a shorted capacitor of polar (Pca21) Hf0.5Zr0.5O2 (111) between Ru(0001) electrodes, 6 cation planes thick, ordered alloy, hcp Ru strained to fit the film, abrupt single-domain model, polarization counted from cubic fluorite, polarized from bottom to top, with one added O atom in the top electrode, one per 45 Å², neutral cell, planes counted from the interface that the polarization points away from / r2SCAN+rVV10 (remark: not checked against measurements) / band shift due to the defect at cation plane 1, relative to EF: 0.00 eV / band shift due to the defect at cation plane 2, relative to EF: -0.02 eV / band shift due to the defect at cation plane 3, relative to EF: -0.04 eV / band shift due to the defect at cation plane 4, relative to EF: -0.06 eV / band shift due to the defect at cation plane 5, relative to EF: -0.06 eV / band shift due to the defect at cation plane 6, relative to EF: -0.06 eV